Simulation summary

According to HSE06, the S_C–Hᵢ center in 4H-silicon carbide (remark: shallow levels aren't counted) has a lowest stable charge state of 1 e.
According to r2SCAN+rVV10, a V_Hg (q = 0) center in ordered Hg₀.₅Cd₀.₅Te [R3m] (Hg-rich regime) has a defect formation enthalpy ΔHf of 1.39 eV.
At the r2SCAN+rVV10 level, C₈H₇CoN₃O₂S₂ [P1̄] shows an E_form of -0.08 eV atom⁻¹.
At the r2SCAN level, the (110) face of Ca₅Rh₂ [C2/c] (Ca-terminated, with Rh beneath) shows a specific surface energy of 0.79 J m-2.
At the r2SCAN+U level, the (110) face of MgNiSnO₄ [Imma] (terminated by a half-occupied layer of Mg, with NiSnO₄ beneath, from the bulk band edges) shows an E_vac − E_VBM of 5.59 eV.
According to r2SCAN, a statistically disordered mixed crystal of Ni₀.₇₅Fe₂.₂₅P [I4̄] has a mean atomic volume of 11.3 Å^3/atom.
According to HSE06, the P_Ge–Si_Ge center in alpha-quartz germania [P3₁21] (remark: P_Ge–Si_Ge(-1) has rearranged away from the named sites; the host may rearrange around P_Ge–Si_Ge(-1)) has a total magnetic moment in charge state -1 of 0 Bohr magnetons.
At the r2SCAN level, the (100) face of CsCl-type ErAu (terminated by a half-occupied layer of Au, with Er beneath) shows a specific surface energy of 1.30 J m-2.
At the PBE0 level, the W_In–V_In center in IGZO [P2/m] (chemically ordered alloy) shows a trap level Et − Ev (2+/1+) of 0.68 eV, a trap level Et − Ev (1+/0) of 1.22 eV and a trap level Et − Ev (0/1-) of 3.29 eV.
At the HSE06 level, Gaᵢ migration in zircon-type ZrSiO₄ [I4₁/amd] (q = +3) shows a migration barrier along [0 0 1] of 0.29 eV.
At the HSE06 level, the (001) face of LaErS₃ [P2₁/m] (S-terminated, with Er beneath, from the bulk band edges) (remark: 4f levels left out) shows an electron affinity of 4.17 eV.
According to r2SCAN+rVV10 with HSE06 band edges, a V_Se center in ordered SrSe₀.₂₅S₀.₇₅ [C2/m] (remark: further charges may be stable) has a PL FWHM (300 K, electron capture, initial charge +2) of 0.39 eV.
At the r2SCAN with HSE06 band edges level, a Be_B center in zinc-blende boron nitride (remark: further charges may be stable) shows an unpaired electron number in the q = 0 state of 1 and an unpaired electron number in the q = -1 state of 0.00.
At the r2SCAN+rVV10 level, the (331̄) face of Zn₃TeSe₂ [Cc] (Zn₂TeSe₂-terminated, with Zn beneath, from the bulk band edges) shows an electron affinity of 3.93 eV.
According to r2SCAN with HSE06 band edges, Y vacancy in La2YRhO6 [P21/c] (remark: further charges may be stable) has a 0–0 transition energy for electron capture starting from charge state -2 of 2.63 eV, a Franck–Condon shift for electron capture at charge -2 of 0.61 eV, a ⟨ħω⟩ (e⁻ capture, initial q = -2) of 68 meV, a lower bound on the electron–phonon coupling strength (Huang–Rhys S) for electron capture at defect charge -2 of 9.0, a classical nonradiative multiphonon (NMP) barrier for electron capture in charge state -2 of 1.67 eV and a peak photon energy emitted if electron capture by the -2 charge state is radiative of 2.02 eV.
At the r2SCAN level, the (100) face of half-Heusler MgAuSn [F4̄3m] (MgSn-terminated, with Au beneath) shows an E_vac − EF of 4.04 eV.